Computed values

Formula & Space group & System & Theory & Remark & Surface formation energy [J/m²] \\
\hline
BaMg$_{11}$Au & C2/m & (131) surface plane & r²SCAN & - & 0.77 \\
Zr$_{3}$Zn$_{3}$C & Fd$\bar{3}$m & (311) surface plane & r²SCAN & - & 2.03 \\
PbSe & Pm-3m & (310) surface & r2SCAN+rVV10 & perhaps lowered by a distortion & 0.32 \\
paraelectric lithium metaniobate & R$\bar{3}$c & (01$\bar{1}$8) surface plane & r²SCAN & - & 0.92 \\